First-principles data

[HSE] MoSBr (F-43m): computed energy band gap = 1.80 eV
[r²SCAN] PbAl2S4 (Cccm) (remark: without LO-TO splitting): maximum zone-center phonon frequency (no LO-TO splitting) = 513 cm^-1
[r²SCAN+rVV10] NaAs4O6I (P6/mmm): ρ = 4.26 g cm⁻³, cohesive energy = 3.98 eV/atom
[r²SCAN] SbF3 (Aea2): ρ = 4.54 g cm⁻³, energy above the convex hull of competing phases = -78 meV atom⁻¹, cohesive energy = 3.77 eV/atom [expt.: SbF3 (Ama2): density 4.38 g/cm³ (288 to 298 K), cohesive energy 352 kcal/mol (298 K)]
[r²SCAN] layered perovskite BaLa4Ti4O15 (remark: without LO-TO splitting): maximum zone-center phonon frequency (no LO-TO splitting) = 765 cm^-1
[r²SCAN, with a core hole] AgReO4 (P3121), element: O: mean EB(O 1s) with the core hole included = 529.65 eV, maximum O 1s BE difference between sites = 0.17 eV
[r²SCAN] rhombohedral Ca3Co(CN)3 (R-3c, no. 167): volume = 15.3 A^3/atom
[vdW-DF-cx] orthorhombic LiCuS (Cmcm, no. 63): volume = 15.1 A^3/atom